Computed values

H-passivated Si(100)-2×1 surface made up of H–Si–Si–H dimers, gain peak (mostly the Si-H stretch of SiH bonded to three Si; the lower in wavenumber of 2 such) in the infrared difference spectrum (after less before, reacting groups only, field normal to the surface, 20 cm-1 line width) of the step Si-H* + Mo(NtBu)2(NMe2)2 → Si-Mo(NtBu)2(NMe2)* + HNMe2, 1.2 nm² cell by r2SCAN+rVV10 (remark: the product may have lower forms) -> band position (harmonic approximation) 2136 cm⁻¹
m-phase HfO2 (P21/c) containing strontium at 3.12% and niobium at 6.25% of all cations, stress-free, one quasi-random Hf29Nb2SrO64 cell by r2SCAN+rVV10 -> CN_eff(Nb) 6.6, average bond length lav of Nb 2.047 Å, CN_eff(Hf) 6.7, average bond length lav of Hf 2.126 Å, CN_eff(Sr) 6.8, average bond length lav of Sr 2.364 Å